Computed values

Calculations on the (100) surface of potassium silver fluoride (KAgF3) (space group Pnma) (9.2 Å film) with AM05 yield an E_vac − E_F of 6.20 eV.